Calculations on Mg on the Si site in Co3Si in P63/mmc (1-in-6 replacement) with PBEsol yield a spin polarization near EF of -47.21 %, a total spin moment per cell of 18.35 μ_B and a largest atomic spin magnetic moment of 1.120 μ_B.

With r2SCAN, we obtain for neutral Cu on the Ti site in Cu2Ti3CrS8 in R-3m (calculated in a cell of 28 atoms) (remark: not the ground state; doubtful) a spin polarization near EF of 10.67 % and a total spin moment per cell of 4.772 μ_B.

Calculations on Ir on the Ni site (site 1 of 2) in SrNi4O8 in R-3m (1-in-8 replacement) with PBEsol (remark: doubtful) yield a spin polarization near EF of 36.17 % and a total spin moment per cell of 2.901 μ_B.

With PBEsol, we obtain for Mn on the Fe site in Fe3Te8 in R-3 (1-in-9 replacement) (remark: doubtful) a spin polarization near EF of -27.75 %.

Calculations on the (10-10) face of VIrGa in P-62m (6.2 Å thick film) with HISS yield a spin polarization near EF of -17.83 % and a largest atomic spin magnetic moment of 2.415 μ_B.

With PBEsol, we obtain for C substituting for O (site 1 of 3) in Sr3Fe2O7 in I4/mmm (1 in 28) (remark: doubtful) a spin polarization near EF of -33.04 %.

With r2SCAN, we obtain for Ce2CuO4 in I4/mmm a spin polarization near EF of 83.98 % and a largest atomic spin magnetic moment of 0.679 μ_B.

With PBEsol, we obtain for CrMoPt6 in P-6m2 a spin polarization near EF of 30.13 %, a G_Hill of 92.71 GPa, an E_Hill of 250.1 GPa, a frequency of the highest optical mode at Γ in the computed cell of 203.9 1/cm, a VRH Poisson's ratio of 0.349 and a vL (polycrystal) of 4.636 km/s.